First-principles data

We ran r²SCAN on Be3Zn2HgTe6 (Pmc21) and found that its volumetric mass density is 5.88 g/cm^3, its decomposition energy (negative if stable) is 31 meV/atom and its cohesive energy per atom is 2.79 eV per atom. When Sn12EuSr3O16 (P-6) is calculated with r²SCAN, the volumetric mass density is 6.01 g/cm^3, the decomposition energy (negative if stable) is 86 meV/atom and the cohesive energy per atom is 4.70 eV per atom. When TbKS2 (R-3m) is calculated with B3LYP, the volumetric mass density is 4.02 g/cm^3. When yttrium(III) selenide (Pnma) is calculated with r²SCAN+rVV10, the volumetric mass density is 5.65 g/cm^3, the decomposition energy (negative if stable) is 15 meV/atom and the cohesive energy per atom is 5.53 eV per atom. In the lab, Y2Se3 (Fddd) shows a density of 5.13 g/cm³. When SnSeO4F2 (P4/n) is calculated with r²SCAN+rVV10, the volumetric mass density is 3.57 g/cm^3, the decomposition energy (negative if stable) is 71 meV/atom and the cohesive energy per atom is 3.82 eV per atom. When Zn2Be11Pd13 (Cmmm) is calculated with GGA-PBEsol, the volumetric mass density is 9.03 g/cm^3 and the density of states at the Fermi energy is 0.35 per eV per atom. We ran r²SCAN on Ni4CuCa3Sr3O15 (P1) and found that its volumetric mass density is 4.96 g/cm^3, its decomposition energy (negative if stable) is 28 meV/atom and its cohesive energy per atom is 4.98 eV per atom. We ran r²SCAN on CaLaAlTiO6 (Pc) and found that its volumetric mass density is 5.24 g/cm^3, its decomposition energy (negative if stable) is 7 meV/atom and its cohesive energy per atom is 6.66 eV per atom. When Zn14GdLiGe16As24P8 (P1) is calculated with r²SCAN, the volumetric mass density is 5.04 g/cm^3, the decomposition energy (negative if stable) is 41 meV/atom and the cohesive energy per atom is 3.13 eV per atom. When Ge2MoN4 (P-6m2) is calculated with r²SCAN, the volumetric mass density is 6.15 g/cm^3 and the cohesive energy per atom is 4.99 eV per atom. When Pt4Pd2CsSi4 (I4/mmm) is calculated with r²SCAN, the volumetric mass density is 9.62 g/cm^3, the decomposition energy (negative if stable) is 68 meV/atom, the cohesive energy per atom is 5.18 eV per atom and the density of states at the Fermi energy is 0.24 per eV per atom. When Cs2Na10Pt13Cu6Au4 (C2/m) is calculated with r²SCAN, the volumetric mass density is 9.07 g/cm^3, the decomposition energy (negative if stable) is 31 meV/atom, the cohesive energy per atom is 3.83 eV per atom and the density of states at the Fermi energy is 0.26 per eV per atom. When In15GaO24 (R-3) is calculated with r²SCAN, the volumetric mass density is 7.01 g/cm^3, the decomposition energy (negative if stable) is 9 meV/atom and the cohesive energy per atom is 4.51 eV per atom. When MgScZr3CN4 (Imm2) is calculated with r²SCAN, the volumetric mass density is 5.74 g/cm^3, the decomposition energy (negative if stable) is 25 meV/atom, the cohesive energy per atom is 6.64 eV per atom and the density of states at the Fermi energy is 0.14 per eV per atom. When WMg3N4 (Pnma) is calculated with r²SCAN+rVV10, the volumetric mass density is 4.98 g/cm^3, the decomposition energy (negative if stable) is 26 meV/atom and the cohesive energy per atom is 5.21 eV per atom. We ran r²SCAN on Ga27AsN26 (I-4m2) and found that its volumetric mass density is 6.10 g/cm^3, its decomposition energy (negative if stable) is 52 meV/atom, its cohesive energy per atom is 4.37 eV per atom and its density of states at the Fermi energy is 0.02 per eV per atom. When Be5Cu15Mg13 (Cm) is calculated with r²SCAN, the volumetric mass density is 4.73 g/cm^3, the decomposition energy (negative if stable) is 19 meV/atom, the cohesive energy per atom is 3.12 eV per atom and the density of states at the Fermi energy is 0.30 per eV per atom. We ran r²SCAN on Gd5Ba2Sb3Te4 (I4/mmm) and found that its volumetric mass density is 6.76 g/cm^3, its decomposition energy (negative if stable) is 99 meV/atom, its cohesive energy per atom is 4.49 eV per atom and its density of states at the Fermi energy is 0.37 per eV per atom. We ran r²SCAN on In3Ta3C2 (P-3m1) and found that its volumetric mass density is 11.16 g/cm^3, its cohesive energy per atom is 6.18 eV per atom and its density of states at the Fermi energy is 0.43 per eV per atom. When GaWN3 (Cc) is calculated with r²SCAN, the volumetric mass density is 5.91 g/cm^3 and the cohesive energy per atom is 5.34 eV per atom. When PaTh3C4 (Cm) is calculated with r²SCAN, the volumetric mass density is 10.31 g/cm^3, the decomposition energy (negative if stable) is 144 meV/atom, the cohesive energy per atom is 7.15 eV per atom and the density of states at the Fermi energy is 0.61 per eV per atom. We ran r²SCAN on Zr2NTe2 (P-3m1) and found that its volumetric mass density is 6.74 g/cm^3, its cohesive energy per atom is 5.36 eV per atom and its density of states at the Fermi energy is 0.435 per eV per atom. When PdBa4Se3 (P-6m2) is calculated with r²SCAN+rVV10, the volumetric mass density is 5.24 g/cm^3, the decomposition energy (negative if stable) is 54 meV/atom and the cohesive energy per atom is 4.56 eV per atom. We ran r²SCAN on ThSnN (P4/nmm) and found that its volumetric mass density is 8.69 g/cm^3, its decomposition energy (negative if stable) is -98 meV/atom, its cohesive energy per atom is 6.03 eV per atom and its density of states at the Fermi energy is 0.24 per eV per atom.